Computed values

pristine Ru(0001), ordered monolayer of the phosphonic acid C12H11O3P (R-PO(OH)2 → RPO3H* + ½ H2, R = biphenyl-4-yl), 3.17 molecules per nm², 1 per cell by r²SCAN+rVV10 on rev-vdW-DF2 geometries (remark: not checked against measurements) -> grafting energy per molecule from the vapour onto the ungrafted surface (favourable when negative) -2.81 eV, work function Φ of the uncoated substrate 5.17 eV
unmodified WO3(001) in the monoclinic phase, ordered monolayer of the amine C18H39N (R-NH2 → RNH2*, R = octadecyl), 1.84 molecules per nm², 1 per cell by r²SCAN+rVV10 on rev-vdW-DF2 geometries (remark: not checked against measurements) -> grafting energy per molecule from the vapour onto the ungrafted surface (favourable when negative) -2.96 eV
bare Cu(111), ordered monolayer of the sulfonic acid C18H38O3S (R-SO3H → RSO3* + ½ H2, R = octadecyl), 3.64 molecules per nm², 1 per cell by rev-vdW-DF2 (remark: not checked against measurements) -> grafting energy per molecule from the vapour onto the ungrafted surface (favourable when negative) -2.33 eV, energy change per unit area on reaction of the gas with the uncoated surface (negative if energy is released) -8.5 eV/nm², work function Φ of the uncoated substrate 5.07 eV
bare anatase TiO2(101), ordered monolayer of the thiol C18H38S (R-SH → RS* + H*, R = octadecyl, H* on a surface anion), 5.17 molecules per nm², 2 per cell by r²SCAN+rVV10 on rev-vdW-DF2 geometries (remark: not checked against measurements; not every molecule is bonded to the surface; protons moved, so the layer isn't quite the equation's product) -> grafting energy per molecule from the vapour onto the ungrafted surface (favourable when negative) -2.22 eV